Calculated properties

At the r2SCAN+rVV10 level, layered Sr-doped Pca2₁ ZrO2, Sr on 6.25% of cation sites filling adjacent cation planes ⊥ b in turn, with compensating vacancies on 3.12% of O sites (Zr30Sr2O62 supercell, zero stress) shows a direction-averaged clamped-strain static permittivity of 25.1, a static relative permittivity εr along the long axis a at constant strain of 22.7, a clamped static relative permittivity along b of 25.4 and a static dielectric constant along the polar c axis at fixed strain of 27.2.
According to PBEsol, polar orthorhombic (Pca21) ZrO2 with Al on 6.25% of the cation sites and Ta on 6.25% of the cation sites ((001) film at -2% biaxial strain, one quasi-random Zr28Al2Ta2O64 cell) (remark: not checked against measurements) has a direction-averaged clamped-strain static permittivity of 24.9, a static relative permittivity εr along the film normal at constant strain of 28.2, a mean electronic dielectric constant of 5.48, a static relative permittivity εr along the long axis a at constant strain of 20.7, a clamped static relative permittivity along b of 25.9 and a static dielectric constant along the polar c axis at fixed strain of 28.2.
At the r2SCAN level, tetragonal (P42/nmc) Hf0.5Zr0.5O2 with Fe on 12.5% of the cation sites and compensating vacancies on 3.12% of the O sites (stress-free, one quasi-random Hf14Zr14Fe4O62 cell) (remark: the same calculation in r2SCAN+rVV10 missed its lab check; the tetragonal cell is distorted, and is tetragonal only on average) shows a direction-averaged clamped-strain static permittivity of 27.5, a smallest eigenvalue of the static εr tensor at zero strain change of 23.4, an intermediate principal static κ at fixed strain of 29.4 and a maximum principal value of the clamped static dielectric tensor (constant strain) of 29.8.
According to HSE06, the tetragonal (P42/nmc) phase of Hf0.5Zr0.5O2 doped with Zn on 9.38% of cation sites, with 4.69% of the O sites vacant for charge compensation (zero external stress, random alloy modelled by one Zr15Hf14Zn3O61 SQS) (remark: the same calculation in r2SCAN+rVV10 missed its lab check; the tetragonal cell is distorted, and is tetragonal only on average) has a direction-averaged clamped-strain static permittivity of 25.7, a smallest eigenvalue of the static εr tensor at zero strain change of 22.6, an intermediate principal static κ at fixed strain of 26.8 and a maximum principal value of the clamped static dielectric tensor (constant strain) of 27.6.
According to LDA, Pca2₁ HfO2 ((111) growth plane, +3% biaxial strain) (remark: not checked against measurements) has a direction-averaged clamped-strain static permittivity of 24.9, a static relative permittivity εr along the film normal at constant strain of 22.7, a mean electronic dielectric constant of 5.14, a static relative permittivity εr along the long axis a at constant strain of 20.9, a clamped static relative permittivity along b of 27.8 and a static dielectric constant along the polar c axis at fixed strain of 26.1.
At the r2SCAN+rVV10 with PBEsol's Born charges and ε∞ level, perovskite CaTiO3 ((110) film at -2% biaxial strain, space group Pnma, pseudocubic axes a ≤ b, single domain at 0 K and fixed strain) (remark: this method missed its lab check; a very soft mode makes the permittivity uncertain normal to the film; functionals disagree over twofold along one direction; r2SCAN+rVV10 overestimates undoped CaTiO3's permittivity) shows an average static dielectric constant of 380, a static out-of-plane permittivity of 680, a static relative permittivity along the a axis of 530, a static permittivity in the b direction of 530 and a static permittivity parallel to the c axis of 77.8.
At the r2SCAN level, polar orthorhombic (Pca21) Hf0.5Zr0.5O2 with La on 6.25% of the cation sites and compensating vacancies on 1.56% of the O sites ((111) film at -1% biaxial strain, one quasi-random Hf15Zr15La2O63 cell) (remark: not checked against measurements) shows a direction-averaged clamped-strain static permittivity of 24.2, a static relative permittivity εr along the film normal at constant strain of 25.6, a mean electronic dielectric constant of 4.84, a static relative permittivity εr along the long axis a at constant strain of 21.9, a clamped static relative permittivity along b of 25.0 and a static dielectric constant along the polar c axis at fixed strain of 25.7.
According to PBEsol, Y-doped t-HfO2 (P42/nmc, 12.5% cation substitution, 3.12% of O sites vacant for charge compensation, dopants filling successive cation planes normal to the polar-phase c axis) (Hf28Y4O62 supercell, zero stress) (remark: the same calculation in r2SCAN+rVV10 missed its lab check; the tetragonal cell is distorted, and is tetragonal only on average) has a direction-averaged clamped-strain static permittivity of 29.8, a smallest eigenvalue of the static εr tensor at zero strain change of 24.8, an intermediate principal static κ at fixed strain of 31.7 and a maximum principal value of the clamped static dielectric tensor (constant strain) of 32.7.
At the LDA level, anatase TiO2:Mg,W (1 Mg and 1 W at Ti sites, 8-formula-unit cell) (space group P-42m, lowest-energy configuration sampled, fully relaxed at zero pressure, a ≤ b in the parent anatase frame, single domain, strain held fixed, 0 K) (remark: the same calculation in r2SCAN+rVV10 missed its lab check) shows an average static dielectric constant of 36.3, a static relative permittivity along the a axis of 43.3, a static permittivity in the b direction of 43.3 and a static permittivity parallel to the c axis of 22.1.
According to LDA, Ca-doped monoclinic Hf0.5Zr0.5O2 (P21/c) with 3.12% of cation sites doped, charge-compensating O vacancies on 1.56% of O sites and uncompensated O vacancies on a further 3.12% (zero external stress, random alloy modelled by one Zr16Hf15CaO61 SQS) (remark: not checked against measurements; the gap is narrow, which makes responses unsure) has a direction-averaged clamped-strain static permittivity of 24.7, a mean electronic dielectric constant of 6.27, a smallest eigenvalue of the static εr tensor at zero strain change of 17.5, an intermediate principal static κ at fixed strain of 21.0 and a maximum principal value of the clamped static dielectric tensor (constant strain) of 35.4.
At the r2SCAN+rVV10 level, monoclinic (P21/c) ZrO2 with N on 3.12% of the anion sites and compensating vacancies on 1.56% of the O sites (clamped to the polar phase's (111) plane at -2% biaxial strain, in its own lowest orientation, Zr32O61N2 cell) (remark: not checked against measurements; the monoclinic phase is strongly distorted) shows a direction-averaged clamped-strain static permittivity of 23.4, a clamped out-of-plane static permittivity, long axis ≈55° and twofold axis ≈55° from the film normal, normal within its acute angle of 23.4, a mean electronic dielectric constant of 4.98, a smallest eigenvalue of the static εr tensor at zero strain change of 17.7, an intermediate principal static κ at fixed strain of 23.5 and a maximum principal value of the clamped static dielectric tensor (constant strain) of 29.0.
According to PBEsol, Sr2TiO4 (Ruddlesden-Popper) ((001) film clamped to the lattice of SrVO3, space group I4/mmm, the ideal Ruddlesden-Popper cell's axes a ≤ b, single domain at 0 K and fixed strain) (remark: the same calculation in r2SCAN+rVV10 missed its lab check) has an average static dielectric constant of 42.0, a static out-of-plane permittivity of 22.3, a static relative permittivity along the a axis of 51.8, a static permittivity in the b direction of 51.8 and a static permittivity parallel to the c axis of 22.3.
At the r2SCAN+rVV10 level, polar orthorhombic (Pca21) HfO2 with Y on 6.25% of the cation sites and compensating vacancies on 1.56% of the O sites ((001) film at +3% biaxial strain, one quasi-random Hf30Y2O63 cell) (remark: not checked against measurements) shows a direction-averaged clamped-strain static permittivity of 25.3, a static relative permittivity εr along the film normal at constant strain of 26.5, a mean electronic dielectric constant of 4.64, a static relative permittivity εr along the long axis a at constant strain of 20.3, a clamped static relative permittivity along b of 29.1 and a static dielectric constant along the polar c axis at fixed strain of 26.5.
At the LDA level, the 8-formula-unit perovskite CaTiO3 cell containing 1 Y and 1 Ta in place of Ti atoms (minimum-energy configuration among those sampled, fully optimized, P1 symmetry, a ≤ b ≤ c in pseudocubic notation, monodomain, clamped-cell response at 0 K) (remark: the same calculation in r2SCAN+rVV10 missed its lab check; the cell is polar, so this may be a frozen ferroelectric's response; r2SCAN+rVV10 overestimates undoped CaTiO3's permittivity) shows an average static dielectric constant of 105, a static relative permittivity along the a axis of 101, a static permittivity in the b direction of 154 and a static permittivity parallel to the c axis of 59.4.
According to r2SCAN, lutetium and niobium co-doped ZrO2, monoclinic P21/c polymorph, 12.5% and 12.5% of cation sites respectively (zero external stress, random alloy modelled by one Zr24Lu4Nb4O64 SQS) has a direction-averaged clamped-strain static permittivity of 21.2, a smallest eigenvalue of the static εr tensor at zero strain change of 17.0, an intermediate principal static κ at fixed strain of 22.3 and a maximum principal value of the clamped static dielectric tensor (constant strain) of 24.4.
At the LDA level, an anatase cell of 8 TiO2 units with zinc replacing 1 of the titanium atoms and 2 H in the interstices (most stable configuration found, cell and ions fully relaxed, P1 symmetry, ideal anatase axes (a ≤ b), single-domain response at fixed strain, T = 0 K) (remark: the same calculation in r2SCAN+rVV10 missed its lab check) shows an average static dielectric constant of 38.9, a static relative permittivity along the a axis of 48.1, a static permittivity in the b direction of 46.9 and a static permittivity parallel to the c axis of 21.9.